{"compound": "C3H5N9", "space_group": "P-1, no. 2", "system": "(001) biaxial strain, ε = -1.5%", "method": "HSE06+D3", "lattice parameter a [Å]": 4.814, "b [Å]": 5.792, "c [Å]": 12.30, "theoretical density [g cm⁻³]": 1.686, "mean distance to the closest neighbouring atom [Å]": 1.186, "distance from nitrogen to the closest atom in its first coordination shell [Å]": 1.018}